First-principles data

HSE06 (relaxed in HSE06) run on O_i defect in amorphous In-Ga-Zn oxide, cation ratio In:Ga:Zn = 2:1:2, at a site where it rests at charge 0 as a peroxide ion, with O bonded to Zn at 1.99 Å, Zn at 2.05 Å, and O bonded to Ga at 2.10 Å, In at 2.24 Å, Zn at 2.25 Å (remark: a learned potential made the glass; not checked against measurements, and a related check on crystals missed; one site in one model) finished: charge-state transition level (0/1-) under the CBM = 0.44 eV, charge-state transition level (1-/2-) under the CBM = 1.02 eV, charge-state transition level (0/2-) referenced to the VBM = 1.54 eV, charge-state transition level (0/1-) referenced to the VBM = 1.83 eV, charge-state transition level (1-/2-) referenced to the VBM = 1.24 eV
HSE06 ΔSCF on r2SCAN+rVV10 geometries run on α-cristobalite SiO₂ (101) with silanol number αOH = 4.9 nm⁻² (single silanols), N atom (in C8H20MoN3; bonded to 2 H and Mo; accepting an H bond from O) of the adsorbed product of the step O-Mo(NtBu)2(NMe2)* + NH3 → O-Mo(NtBu)2(NH2)* + HNMe2 (earlier: Mo(NtBu)2(NMe2)2 binds at O-H and loses NMe2 as HNMe2), θ = 0.61 nm⁻² (remark: not checked against measurements; the product may have lower forms) finished: nitrogen 1s core-electron binding energy shift (ΔCEBE) from N bonded to 3 H in gaseous NH₃ = -1.38 eV